First-principles data

* YMnGe [Pnma, No. 62]: r2SCAN+rVV10, from the Fermi surface mean intraband plasma frequency 1.17 eV
* CoGe<sub>2</sub> [Cmce, No. 64]: r2SCAN, from the Fermi surface mean intraband plasma frequency 3.62 eV
* Nd<sub>6</sub>Zn<sub>5</sub> [Immm, No. 71]: r2SCAN, from the Fermi surface mean intraband plasma frequency 2.91 eV
* Ag<sub>2</sub>Cl<sub>3</sub> [R-3c, No. 167]: r2SCAN+rVV10, from the Fermi surface mean intraband plasma frequency 1.83 eV
* Zr<sub>2</sub>BS [R-3m, No. 166]: r2SCAN, from the Fermi surface mean intraband plasma frequency 4.92 eV
* Bi<sub>4</sub>InSe<sub>7</sub> [P-3m1, No. 164]: r2SCAN+rVV10, from the Fermi surface mean intraband plasma frequency 1.52 eV
* La<sub>3</sub>Bi<sub>2</sub>Se [P-3m1, No. 164]: r2SCAN, from the Fermi surface mean intraband plasma frequency 2.79 eV
* YPt<sub>3</sub>Ge [P4mm, No. 99]: r2SCAN+rVV10, from the Fermi surface mean intraband plasma frequency 4.83 eV
* KNb<sub>4</sub>O<sub>6</sub> [P4/mmm, No. 123]: r2SCAN, from the Fermi surface mean intraband plasma frequency 3.49 eV
* NbPd2 [Immm]: r2SCAN, from the Fermi surface mean intraband plasma frequency 5.99 eV
* Y2Zn2Te [P-6m2]: r2SCAN+rVV10, from the Fermi surface mean intraband plasma frequency 2.90 eV
* Cs<sub>2</sub>HgAsBr<sub>6</sub> [Fm-3m, No. 225]: r2SCAN+rVV10, from the Fermi surface mean intraband plasma frequency 2.76 eV
* Chevrel-phase Mo<sub>3</sub>Se<sub>4</sub>: r2SCAN, from the Fermi surface mean intraband plasma frequency 0.98 eV
* D8m W<sub>5</sub>Si<sub>3</sub>: r2SCAN, from the Fermi surface mean intraband plasma frequency 3.63 eV
* SrAuAs [P63/mmc]: r2SCAN, from the Fermi surface mean intraband plasma frequency 1.25 eV
* MgB [R-3m, No. 166]: r2SCAN+rVV10, from the Fermi surface mean intraband plasma frequency 5.79 eV